First-principles data

crystal	space group	case	method	remark	result	expt.
Y₈BTe₄Se₃	R-3m, no. 166	S_Te (site 1 of 2), 1 in 8	DFT-r2SCAN	-	substitution energy -0.1 eV	-
Mn2AlO6	-	(10-10) film, about 8 Å thick (on the ordered crystal's own axes)	DFT-PBEsol	-	density of states within about 0.2 eV of the Fermi level 0.325 states/eV per atom; spin polarisation near the Fermi level 94.99 %; largest spin moment on one atom 2.337 μB	-
ZrCu2In	-	(110) film, about 9 Å thick, with Co for the outermost Cu	HISS	doubtful	work function 4.3 eV	-
TaW₄S₉Te	R3m, no. 160	neutral Te_W (site 1 of 4), 45-atom cell	DFT-HSE06	-	density of states within about 0.4 eV of the Fermi level 0.161 states/eV per atom	-
Mg₅In₄Al	P4/mmm, no. 123	-	DFT-PBEsol	-	computed band gap 0.0 eV	-
In2S3	R-3c	(11-20) surface, 13.1 Å film	DFT-HSE06	-	computed smallest direct gap 1.394 eV	bulk In2S3 (β, I41/amd): smallest direct gap = 2.03 eV (300 K, optical)
Cd₂HgS₂Te	Imm2, no. 44	-	MS2	-	computed widest gap near the Fermi level 0.284 eV; computed gap between filled and empty levels 0.284 eV	-
HfZrNb₂N₄	C2/m, no. 12	-	PET-OMat-S (machine-learned potential)	-	shear modulus (Hill average) 128.1 GPa; Young's modulus (Hill average) 330.6 GPa; Poisson's ratio (Hill average) 0.290	-
CaY2O4	Fd-3m	-	MACE-MPA-0 (machine-learned potential)	-	bulk modulus 107 GPa	-
MnCuGa	P63/mmc	Fe substituting for Cu, 1 in 12	DFT-PBEsol	-	density of states within about 0.4 eV of the Fermi level 0.597 states/eV per atom; spin polarisation near the Fermi level -29.56 %; largest spin moment on one atom 2.947 μB	-
Sr₂ZrAlO₆	Fm-3m, no. 225	W_Zr, 1 in 4	DFT-r2SCAN	-	density of states within about 0.4 eV of the Fermi level 0.319 states/eV per atom	-
In₂Ge₂O₇	Fd-3m, no. 227	Sr_In, 1 in 8	DFT-r2SCAN	-	computed widest gap near the Fermi level 2.103 eV; computed gap between filled and empty levels 0.000 eV	undoped In2Ge2O7 (C2/m): band gap = 4.43 eV
Tl2PdClBr3	Amm2	-	DFT-HSE06	-	computed gap between filled and empty levels 1.760 eV	-
AgZn7Ga4	P-3m1	Mg substituting for Ag, 1 in 4	optB88-vdW	doubtful: it includes the strain energy of another functional's geometry	substitution energy -0.3 eV	-
V₂Ru₃Ir₃	Pm, no. 6	neutral v_Ir (site 2 of 3), 32-atom cell, from the pure elements	r²SCAN+SOC	doubtful: it includes the strain energy of another functional's geometry	formation energy 3.2 eV	-
AsSBr	P2₁/m, no. 11	Ge_As, 1 in 8	PET-OMat-S (machine-learned potential)	doubtful: it includes the strain energy of another functional's geometry	substitution energy 0.0 eV	-
Pd2AuSn	P4/mmm	neutral O interstitial, 32-atom cell, from the pure elements	DFT-HSE06	doubtful: it includes the strain energy of another functional's geometry	formation energy 0.3 eV	-
Fe₅Co₃Pt₂(101)	P4/mmm, no. 123	10.8 Å film	HISS	doubtful: it includes the strain energy of another functional's geometry	surface energy 2.2 J/m²	-
CoPt₄Cu₅(001)	P-1, no. 2	11.3 Å film	DFT-HSE06	-	net magnetic moment 0.3 μB per atom	-
AuTlSb	Pna2₁, no. 33	Ag_Tl (site 2 of 2), 1 in 8	AM05	doubtful: it includes the strain energy of another functional's geometry	substitution energy 0.9 eV	-
Sr4MgLa	Amm2	-	DFT-HSE06	-	computed band gap 0.0 eV	-
La₂Rh₄ZnGe₃	P-4m2, no. 115	neutral Rh_Ge (5-fold site), 30-atom cell	BEEF-vdW	-	density of states within about 0.4 eV of the Fermi level 0.615 states/eV per atom	-
A15 W	-	Pt_W (12-fold site), 1 in 32	DFT-r2SCAN	-	lattice constant a 5.048 Å; mean distance from the doped site to its 12 nearest neighbours 2.829 Å; change in volume per atom -0.378 %	-
MgHgZn₂Te₄	I-42m, no. 121	-	DFT-HSE06	-	volume 32 Å³ per atom	-